{"formula": "Rh3Sn2Bi", "sg": "No. 189", "xc": "phonons alone in PBEsol, at 300 K, with spin-orbit coupling", "intrinsic (phonon-limited) resistivity ρ_e-ph at T = 300 K with spin-orbit coupling (SOC) [micro-ohm cm]": 18.61, "electron mean free path λ at 300 K (with SOC) [nm]": 11.7}